Formula  Space group  System  Theory  Remark  Result
rock-salt MgO with 2 Hf for Mg and 2 Mg vacancies per 16 formula units  -  most stable ordering found, relaxed to zero stress, space group C2/m, pc axes ordered a ≤ b ≤ c, single domain at 0 K, clamped lattice  PBEsol  not checked against measurements; r2SCAN+rVV10 misses the rise in permittivity seen in real (Be,Mg)O films  dielectric constant along c between fields of ±1 MV/cm 14.2; change in c-axis polarization from 0 to 1 MV/cm 1.17 μC/cm²; ESD at 1 MV/cm along c 0.59 J/cm³
Ga7AlAs8  F-43m, cubic  Be at the Ga position, ordered compound, not a random alloy, Wyckoff site 4a, 4 × As at d_avg = 2.46 Å  DD-RSH-CAM  this method missed its lab check  q_max (stable charge states) 0.00 e; minimum stable charge state -1 e
the reaction Rh(CH2CHCH2)(CO)2* → Rh(CH2CHCH)(CO)2* + H* on Rh(100)  -  -  harmonic transition-state theory on r²SCAN+rVV10//rev-vdW-DF2  the same calculation in rev-vdW-DF2 missed its lab check on barriers; it probably has a faster way to split  log10 k_f(200 °C) in s⁻¹ 10.5; log10 k_f(300 °C) in s⁻¹ 11.0; log10 k_f(400 °C) in s⁻¹ 11.3; log10 of the reverse rate constant in s⁻¹ at 300 °C, per site at unit coverages 7.1; log10 of the reactive sticking probability at 300 °C 0.0
reaction HCHO* → HCO* + H* on Mo(110) with 1.1 toluene per nm² preadsorbed  -  in-plane cell area 1.75 nm²  rev-vdW-DF2  not checked against measurements  surface reaction energy ΔE, each adsorbate in its own cell -0.47 eV
AlN(10-10) surface terminated by one NH2 per top-layer Al and one H per top-layer N  -  reaction N-AlCl2* + N2H4 → N-AlCl(NHNH2)* + HCl (co-reactant's ligand exchange; following N-H* + AlCl3 → N-AlCl2* + HCl; the grafted Al is bonded to one N and two NH2 of the surface), A = 0.93 nm² per surface cell  ωB97M-V//r²SCAN+rVV10  r2SCAN+rVV10 missed its lab check on barriers; a higher saddle may lie on the way  activation energy (largest minimum-to-saddle rise) 1.04 eV; relative energy of the transition state (zero = separated reactants) 0.38 eV
bare (110)-oriented tungsten surface  -  ordered monolayer of the phosphonic acid C18H39O3P (R-PO(OH)2 → RPO3H* + ½ H2, R = octadecyl), coverage 3.54 molecules nm⁻², 1 per surface cell  optB88-vdW on rev-vdW-DF2 geometries  this kind of calculation missed its lab check; such changes were mostly too negative; noisy by about 0.05 eV  work function shift ΔΦ on coating -2.10 eV
hydroxylated monoclinic HfO2(-111), with 2.3 terminal OH and 2.3 bridging OH per nm²  -  surface O atom (bonded to 2 Hf, and to Nb of the adsorbate; 0.6 Å below the adsorbate-free surface's top heavy atom) beside intact adsorbed NbCl5, coverage 0.76 per nm²  PBEsol ΔSCF on r²SCAN+rVV10 geometries  its lab check passed, but had no case like this; a bond of the surface opens  O 1s binding energy (referenced to the vacuum level of the adsorbate-free surface, calibrated to one measured line) 536.03 eV; O 1s binding energy shift relative to the substrate peak 0.69 eV
HfO2 + 6.25 at.% Y + 6.25 at.% P (cation basis), orthorhombic Pbca, antipolar  -  unstressed, disorder represented by a single Hf28Y2P2O64 quasirandom cell  HSE06 on r²SCAN+rVV10 geometries  not checked against measurements  top of the occupied states relative to that of the polar Pca2_1 phase, anion-aligned 0.25 eV; CBO with respect to the polar Pca21 phase, aligned at the anions -0.11 eV
solid Ga(C4H10NO)(tBu)2 (C4H10NO has SMILES CNCCC[O-])  -  molecular crystal, space group Pbcn, 8 formula units per primitive cell  rev-vdW-DF2  this method missed its lab check on differences between like compounds; this functional's sublimation energies depend on the pseudopotentials  sublimation energy at 0 K without ZPE 120.0 kJ mol⁻¹; enthalpy of sublimation at 298 K, estimated as the static sublimation energy minus 2RT 115.1 kJ mol⁻¹; rigid-molecule static sublimation energy (in-crystal molecular geometry) 132.1 kJ mol⁻¹; energy change on relaxing an isolated molecule from its crystal geometry -12.1 kJ mol⁻¹
Al(CH3)2Cl* → Al(CH3)2* + Cl* on Ir-precovered Al/Ir-terminated IrAl(110) (15.6 Ir/nm²)  -  in-plane cell area 1.02 nm²  harmonic transition-state theory on r²SCAN+rVV10//rev-vdW-DF2  the same calculation in rev-vdW-DF2 missed its lab check on clean surfaces' barriers; the barrier may be far too high, as the path may not begin at the reactant's lowest pose; may be too fast, as any rise to the separated fragments isn't counted  log10 of the reactive sticking probability at 300 °C 0.0
SiO2(101) (α-cristobalite, 4.9 single silanols/nm²)  -  band of the Si-O stretch of OH bonded to Si (mixed with the motion of the slab's own bonds; bend of OH bonded to Si; 7 modes per cell) at the reacting site before the step Hf-O-H* + ZrCl4 → Hf-O-ZrCl3* + HCl (earlier: HfCl4 binds at O-H and loses Cl as HCl, then H2O replaces the grafted group's Cl with OH, releasing HCl (three times)), in-plane cell area of 1.6 nm²  r²SCAN+rVV10  not checked against measurements  IR intensity per cell with the field normal to the surface 430 km/mol
gas-phase proton-transfer reaction Ta(CH3)(OH)2Cl2 + H2O → Ta(OH)3Cl2 + CH4  -  -  ωB97M-V//ωB97X-D3(BJ)  this method missed its lab check on activation energies  ΔH‡(298 K) relative to separated reactants on the singlet surface 15.6 kJ mol⁻¹
In2O3 in the amorphous state  -  In atom (neighbours O at 2.15, 2.18, 2.24 and 2.25 Å; H at 1.74 Å; nearest metal In at 3.18 Å; 1.74 Å from the defect) at two interstitial H from a split H2 (charge 0; as one H on metal and a hydroxyl; the metals nearest to either H are In at 1.7 Å, In at 2.7 Å, In at 2.8 Å, In at 2.9 Å and In at 3.2 Å)  HSE06 on r²SCAN geometries  such values missed their lab check, which had only other elements; a learned potential made the glass; includes a lasting rearrangement of the glass  QCC C_Q for In-115 -407 MHz; η (EFG) 0.57
wurtzite GaN  P6_3mc, hexagonal  Mn at the Ga position, q = +2, S = 2/2, n_def = 1×10²⁰ cm⁻³, without phonon–carrier scattering, orientational average  PBEsol (partly with r²SCAN force constants) + T-matrix and Boltzmann transport  the same calculation in r2SCAN missed its lab check on dopants that give free carriers; leaves out scattering by the defect's spin or reorientation; the change in the bonds probably reaches beyond the atoms calculated; from a small supercell, whose images affect the defect strongly  lattice thermal conductivity κ_L at room temperature in the mass-only approximation for defect scattering 206 W m⁻¹ K⁻¹
clean (0001)-oriented α-Al2O3 surface  -  W atom (in F4W; bonded to 4 F, and to 3 O of the surface) of the adsorbed product of the step WF5* → WF4* + F* (earlier: WF6 dissociates at its bond to F), 0.73 nm⁻² coverage  PBEsol ΔSCF on r²SCAN+rVV10 geometries  not checked against measurements; the product may have lower forms; less sure, as electrons probably drifted into a level that the hole pulls down; less sure for a transition metal in a compound  tungsten 4f7/2 core-electron binding energy shift (ΔCEBE) from W bonded to 6 F in gaseous WF6 -3.63 eV
Si (001) 2x1 (clean surface)  -  reaction AlCl3(g) → AlCl2* + Cl* (dissociative adsorption; the two halves go to the two atoms of one dimer) at whichever two nearby dimer atoms give the lowest path (bare Si and bare Si), in-plane supercell area of 2.36 nm²  r²SCAN+rVV10  the saddle may be that of another motion  zero-point energy correction to the activation barrier from the adsorbed state 0.01 eV; zero-point energy correction to the transition-state energy relative to the separated reactants 0.04 eV